Calculated properties

crystal  symmetry  method  remark  formation enthalpy [eV/atom]
cesium sodium tantalum selenide (Cs2NaTaSe4)  I-42m  SCAN  -  -1.3
Sc2GeS  R-3m  HSE  doubtful: it includes the strain energy of another functional's geometry  -1.5
SrCaRh2Sn2  Imma  r2SCAN+D3(BJ)-ATM  -  -0.7
B19 PtTi  Pmma  LDA  doubtful: it includes the strain energy of another functional's geometry  -0.9
Zn3STe2  P63mc  LDA  -  -0.5
PdZn5  P-62m  GGA-PBEsol  -  -0.2
Ba3SiO5  P-43m  AM05  doubtful: it includes the strain energy of another functional's geometry  -2.9
beryllium magnesium selenide (Be2Mg3Se5)  R3m  LAK  doubtful: it includes the strain energy of another functional's geometry  -1.1
titanium mercury selenide (TiHgSe2)  R3m  r²SCAN  -  -1.0
ordered AlP0.25As0.75  Amm2  PET-OMAD-S (machine-learned potential)  -  -0.5
MoReSSe3  P3m1  rVV10  -  -0.4
ordered Sn0.25Si0.375Ge0.375  Pm  AM05  doubtful: it includes the strain energy of another functional's geometry  0.1
Mg6Se5O  P31m  HSE  doubtful: it includes the strain energy of another functional's geometry  -1.6
lanthanum silver cadmium phosphide (LaAgCdP2)  P3m1  GGA-PBEsol  -  -0.7
ordered Mg0.5Zn1.5Ni  P6/mmm  PET-OMat-S (machine-learned potential)  -  -0.2
barium gold arsenide (Ba2AuAs)  R-3m  PET-OMAD-S (machine-learned potential)  -  -0.8
La2Au3Zn intermetallic  Pmm2  r²SCAN  -  -0.8
barium zinc silicide (Ba2ZnSi)  R3m  r2SCAN+SOC  -  -0.4
ordered ReS0.5Se0.5Te  P3m1  HSE06+D3(BJ)  -  0.0
Be2PbSnSeTe3  Pm  r2SCAN+rVV10  -  -0.3
zinc thallium sulfide (Zn5Tl2S8)  I-4m2  PBEsol+D3(BJ)  doubtful: it includes the strain energy of another functional's geometry  -0.6
Zn3AuCu2La3Mg3  Imm2  HSE  -  -0.4
HfSnSSe3  Cm  LDA  -  -1.0
Y2HfIn2  Immm  HSE  doubtful: it includes the strain energy of another functional's geometry  -0.3